gaseous CoCp(CO)(OH2)⁻ (in loosely held pieces, anion of: aqua(carbonyl)(cyclopentadienyl)cobalt) was studied in ωB97M-V//ωB97X-D3(BJ) (remark: spin-contaminated), where its ground state multiplicity M equals 2.
a wurtzite-phase Al₀.₈₆Sc₀.₁₄N (0001) layer between two grounded V-terminated VN (111) contacts (idealized single-domain stack with sharp interfaces, film of 8 cation planes with minority cations ordered in zigzag chains, its in-plane lattice imposed on VN (NaCl prototype)) was studied in r²SCAN+rVV10 (remark: not checked against measurements), where its Pz(film center)/Pz(bulk) equals 103 %.